DFT results

orthorhombic Ba3Cl2Cu2O4 (Pmma) | r²SCAN | C11 109 GPa | C12 38.5 GPa | C13 31.8 GPa | C22 152 GPa | C23 31.1 GPa | C33 89.9 GPa
monoclinic Ag2Ba2Zn3 (C2/m) | r²SCAN | C11 56.4 GPa | C12 24.1 GPa | C13 19.6 GPa | C22 67.6 GPa | C23 29.3 GPa | C33 63.3 GPa
trigonal CGe6V10 (P-31m) | r²SCAN | C11 341 GPa | C12 104 GPa | C13 80.5 GPa | C33 328 GPa | C44 118 GPa | C15 12.1 GPa
orthorhombic Au2S2Y7 (Imm2) | r²SCAN | C11 115 GPa | C12 59.9 GPa | C13 46.3 GPa | C22 111 GPa | C23 37.0 GPa | C33 97.9 GPa
rhombohedral Ca3MnN8Nb3 (R-3m) | r²SCAN | C11 394 GPa | C12 91.2 GPa | C13 87.1 GPa | C33 334 GPa | C44 114 GPa | C14 -24.1 GPa
rhombohedral Ba2GaNi2 (R-3m) | r2SCAN+rVV10 | C11 80.9 GPa | C12 28.7 GPa | C13 5.7 GPa | C33 39.3 GPa | C44 1.3 GPa | C14 0.6 GPa
monoclinic Ni2O12RuSr6 (C2/m) | r2SCAN+U | C46 -0.1 GPa
triclinic C12H12BiI3N2 (P-1) | r2SCAN+rVV10 | C11 36.5 GPa | C12 22.6 GPa | C13 2.0 GPa | C22 40.3 GPa | C23 3.7 GPa | C33 12.0 GPa
orthorhombic IrZn5 (Cmmm) | r²SCAN | C44 77.9 GPa | C55 78.2 GPa | C66 45.4 GPa
Gd2Cl3 (C2/m) | r2SCAN+rVV10 | C11 56.0 GPa | C12 15.7 GPa | C13 19.9 GPa | C22 67.8 GPa | C23 25.7 GPa | C33 68.3 GPa
monoclinic S4SnTi (C2/m) | r2SCAN+rVV10 | C44 35.4 GPa | C55 23.8 GPa | C66 18.2 GPa | C15 -7.3 GPa | C25 -10.2 GPa | C35 -30.1 GPa
C14H12F2MgO6 (P21/c) | r2SCAN+rVV10 | C11 34.8 GPa | C12 9.5 GPa | C13 19.2 GPa | C22 26.5 GPa | C23 17.1 GPa | C33 27.4 GPa
copper(II) molybdate-III | r²SCAN | C11 178 GPa | C12 99.3 GPa | C13 101 GPa | C22 249 GPa | C23 103 GPa | C33 190 GPa
monoclinic C2LuO6Tl (C2/c) | r²SCAN | C44 9.2 GPa | C55 12.5 GPa | C66 78.8 GPa | C15 11.4 GPa | C25 -2.1 GPa | C35 6.9 GPa
orthorhombic BaSi4Sr (Pnma) | r²SCAN | C11 29.1 GPa | C12 26.4 GPa | C13 27.4 GPa | C22 68.4 GPa | C23 19.9 GPa | C33 59.6 GPa
monoclinic PSeY (P21/m) | r²SCAN | C11 148 GPa | C12 47.0 GPa | C13 54.5 GPa | C22 167 GPa | C23 47.2 GPa | C33 123 GPa
monoclinic C3MoV2W (Cm) | r²SCAN | C11 508 GPa | C12 171 GPa | C13 180 GPa | C22 482 GPa | C23 100 GPa | C33 563 GPa
triclinic C15H11ClO (P-1) | r2SCAN+rVV10 | C44 5.3 GPa | C55 8.4 GPa | C66 4.8 GPa | C14 -1.5 GPa | C15 -0.6 GPa | C16 -0.5 GPa
C6H10CdCl4N2 (P21/c) | r2SCAN+rVV10 | C44 9.8 GPa | C55 10.4 GPa | C66 10.4 GPa | C15 -5.8 GPa | C25 -0.2 GPa | C35 -2.1 GPa
monoclinic C5NZr6 (C2/m) | r²SCAN | C46 6.1 GPa
monoclinic InSrZn (C2/m) | r²SCAN | C46 9.0 GPa
YMgScSe4 (Imma) | r2SCAN+rVV10 | C44 29.3 GPa | C55 29.8 GPa | C66 13.6 GPa
tetragonal InO5Sr4 (I4) | r²SCAN | C11 158 GPa | C12 58.7 GPa | C13 57.9 GPa | C33 148 GPa | C44 45.8 GPa | C66 43.6 GPa
trigonal C5V6 | r²SCAN | C11 480 GPa | C12 120 GPa | C13 137 GPa | C33 508 GPa | C44 197 GPa | C15 15.1 GPa